According to r2SCAN+rVV10, LaIn5I8 in I-4 has a calculated least direct gap of 2.11 eV.